DFT results

With TM, we obtain for HgInPS in R3m (remark: doubtful: the gap is so narrow that the bands may be inverted) an electron effective mass m* of 0.04 m₀.

Calculations on HfPdCuSn2 in I-4m2 with BEEF-vdW yield a theoretical E_gap of 0.00 eV.

With HSE06, we obtain for MgAg2SiSe4 in Pmn2_1, orthorhombic a bulk modulus B0 of 48 GPa.

Calculations on TiVN in P4/nmm with LDA yield a D(E) averaged from about 0.2 eV below to about 0.2 eV above EF of 0.453 states/eV per atom.